When a two-dimensional crystal of Ga2SnI6 (space group R3, No. 146) (2 ML) is calculated with MS0, the EA is 3.6 eV.
When the RbCaCl3 (100) surface (space group I4/mcm, No. 140) (d_slab = 7.4 Å) is calculated with PBEsol, the EA is 2.0 eV.